DFT results

When CoBiS in Pmn2₁, no. 31 is calculated with GGA-PBEsol, the bulk elastic modulus is 118 GPa.
When TaS₂H in R3m, no. 160 is calculated with rVV10, the bulk elastic modulus is 60 GPa.
We ran GGA-PBEsol on LiScPb₂O₆ in R3, no. 146 and found that its bulk elastic modulus is 104 GPa.
When PtAl₄Ge in P4/mmm, no. 123 is calculated with PET-OMat-S (machine-learned potential), the bulk elastic modulus is 86 GPa.
We ran MACE-MPA-0 (machine-learned potential) on Rh₂InSn₃ in Fmm2, no. 42 and found that its bulk elastic modulus is 100 GPa.
We ran GGA-PBEsol on NbTaCo in Imma, no. 74 and found that its bulk elastic modulus is 219 GPa.
When ordered CdS₀.₂₅Se₀.₅Te₀.₂₅ in P3m1, no. 156 is calculated with PET-OMat-S (machine-learned potential), the bulk elastic modulus is 43 GPa.
When Sr₂CdCu in R3m, no. 160 is calculated with GGA-PBEsol, the bulk elastic modulus is 22 GPa.
When CuGaSe2 (I-42d) is measured, the bulk modulus is 71 GPa (chalcopyrite). When chalcopyrite CuGaSe₂ is calculated with GGA-PBEsol, the bulk elastic modulus is 71 GPa.
We ran HSE on Al₃BiSb₂O₆ in C2/m, no. 12 and found that its bulk elastic modulus is 158 GPa.
When Ge₂Bi₂S₂Te₃ in R3m, no. 160 is calculated with rVV10, the bulk elastic modulus is 34 GPa.
When TiSi3O8 in P2/m is calculated with GGA-PBEsol, the bulk elastic modulus is 273 GPa.